Computed values

Q: What does r²SCAN with a full core hole give for an O atom (neighbours Zn at 1.95 Å (which has 4 O), In at 2.06 Å (6 O), In at 2.08 Å (5 O)) in amorphous In-Ga-Zn oxide (In:Ga:Zn = 3:1:2) (defect-free, quenched sample 7, 1 eV broadening, energy scale calibrated to ZnO's measured peak) (remark: not checked against measurements; a learned potential made the glass)?
A: The O K-edge XANES peak height (absolute cross section, peak 1 of 5) is 0.83 Mb, the σ_peak (O K-edge, 2nd of 5 peaks) is 0.78 Mb, the O K-edge absorption cross section at the 3rd of 5 peaks is 0.71 Mb, the O K-edge absorption cross section at the 4th of 5 peaks is 0.61 Mb and the O K-edge absorption cross section at the 5th of 5 peaks is 0.42 Mb.

Q: What does RPBE on rescaled r²SCAN geometries give for a free-standing [2-1-10] nanowire (d = 0.64 nm) of hexagonal Re (space group #194) (6 atoms in one repeat length) (remark: not checked against measurements)?
A: The energy per atom relative to the bulk crystal at 0 K is 1.814 eV atom⁻¹ and the excess energy normalized by the nominal surface area at 0 K is 3.10 J m⁻².

Task: estimate the r²SCAN+rVV10 result for charge-compensated Sr-doped tetragonal Hf0.5Zr0.5O2 (P42/nmc) with Sr on 6.25% of cation sites and vacancies on 3.12% of O sites (Hf15Zr15Sr2O62 SQS supercell, one configuration, matched to the polar phase's (111) plane at 0% biaxial strain, own lowest-energy orientation) (remark: this method missed its lab check; the tetragonal cell is distorted, and is tetragonal only on average).
Answer: energy referenced to the polar Pca21 film -17.1 meV per formula unit

Task: estimate the r²SCAN-D4/SMD//B3LYP-D4 with no outer waters result for [Ga(C2H8N2)2(H2O)2]³⁺(aq) + C2H8N2(aq) ⇌ [Ga(C2H8N2)3]³⁺(aq) + 2 H2O (ligand, in any protonation state: ethylenediamine) (remark: the same calculation in ωB97M-V/SMD missed its lab check; the method's mean absolute error on like measurements is 10.1 log units).
Answer: log K for binding at 25 °C 14.1

Task: estimate the harmonic transition-state theory on optB88-vdW//rev-vdW-DF2 result for the decomposition of SiCl4* to SiCl3* + Cl* over silicon-terminated NbSi2(10-12) with preadsorbed iodine (5.2 atoms/nm²) (surface cell area 1.53 nm²) (remark: the same calculation in rev-vdW-DF2 missed its lab check on clean surfaces' barriers; the surface itself rearranges; may be too fast, as any rise to the separated fragments isn't counted).
Answer: log10 k_fwd (s⁻¹) at 200 °C -1.4, log10 k_fwd (s⁻¹) at 300 °C 1.0, log10 k_fwd (s⁻¹) at 400 °C 2.6 and log10 of the probability of reaction per impinging gas molecule at 300 °C, provided the layer does not block it -9.8

Q: What does a mean-field microkinetic model on optB88-vdW//rev-vdW-DF2 (worse than guessing on published processes) give for thermal ALD of Ni on Ni(111) using nickelocene followed by NH3 and then H2 (doses: 10 Pa for 2 s then 100 Pa for 10 s then 100 Pa for 10 s, with 5 s purges) (remark: this model missed its lab check; the model has no sink for the precursor's carbon, so any that stays limits growth; no growth of Ni, with solid C favoured; that may be false, as this functional puts deposition too far uphill)?
A: The net growth per cycle of nickel at a deposition temperature of 100 °C is 0.11 atoms/nm².

Q: What does RPBE//r²SCAN+rVV10 give for the reaction O(surface) + Br2(g) → 2 Br(surface) + 1/2 O2(g) on previously bare (111) facet of bixbyite-phase Y2O3 on which O atoms at an areal density of 6.2 nm⁻² have each been replaced with 2 Br (1.94 nm² surface cell) (remark: not checked against measurements; a rebuilt layer, which a real surface needn't reach)?
A: The coverage-averaged reaction energy, 0 → this coverage is 0.26 eV.

Q: What does DD-r²SCAN give for Hf-site W neighboring Hf-site Si (W_Hf–Si_Hf) in baddeleyite-type HfO2 (net spin moment: 1 μB for charge -1, 2 μB for charge -2, metastable defect configuration for charge -2) (remark: may be a broken-symmetry spin state; such barriers missed their lab check, and real ones can be far lower)?
A: The electron capture barrier Eb (classical, CCD, initial charge state q = -1) is 0.01 eV and the Marcus barrier for electron capture in charge state -1 is 0.02 eV.

Task: estimate the PBEsol (partly with r²SCAN force constants) + T-matrix and Boltzmann transport result for In-site Na (Na_In) in bixbyite In2O3 (In site with C2 symmetry, charge state -2, free-carrier scattering neglected) (remark: the same calculation in r2SCAN missed its lab check on dopants that give free carriers; the defect's scattering is probably a little low; the change in the bonds probably reaches beyond the atoms calculated).
Answer: lattice thermal conductivity κL (300 K, 1e17 defects/cm³) 12.8 W m-1 K-1, kL (300 K, defect conc. 1e18 cm⁻³) 12.8 W m-1 K-1, phononic thermal conductivity at 300 K with 1 × 10¹⁹ defects per cubic centimetre 12.7 W m-1 K-1, phononic thermal conductivity at 300 K with 1 × 10²⁰ defects per cubic centimeter 11.6 W m-1 K-1 and kL (300 K, defect conc. 1e21 cm⁻³) 7.89 W m-1 K-1

Task: estimate the r²SCAN+rVV10 result for an unsupported 6-cation-layer (100) slab cleaved from ferroelectric o-ZrO2 (Pca21) (1×2 surface cell, polar axis c, bare, 1 Nb and 1 N replacing Zr and O respectively per 51 Å² cell, dopants in the outermost cation layer) (remark: not checked against measurements).
Answer: distance between the closest pair of Nb and N atoms 1.90 Å and average change in host bond vectors far from the dopant sites 0.01 Å

Q: What does optB88-vdW//rev-vdW-DF2 give for the reaction Hf(cyclo[C(CH2)CHCHCHCH])(MeCp)* → Hf(MeCp)* + cyclo[C(CH2)CHCHCHCH]* on Hf/N-terminated HfN(100) (remark: this method puts whole depositions too far uphill; an adsorbate's ring lies on the surface, and has nearly left its metal)?
A: The reaction energy at infinite separation of the adsorbed species is 0.68 eV.

Task: estimate the r²SCAN+rVV10 result for (0001)-oriented wurtzite-type AlN between Ru(0001) electrodes at zero bias (8 cation planes thick, hcp Ru strained to fit the film, abrupt single-domain model, with 1 N added for each outermost cation at its top interface, polarized toward the top interface, planes counted from the interface that the polarization points away from) (remark: not checked against measurements).
Answer: layer-resolved density of states at EF for cation layer 7 0.00095 per eV per cation and layer-resolved density of states at EF for cation layer 8 0.0033 per eV per cation